Simulation summary

Ti2SiGe [Pmmm], As substituting for Ge, 1 in 8 by PBEsol => D(E) averaged from about 0.4 eV below to about 0.4 eV above E_F 0.638 states/eV per atom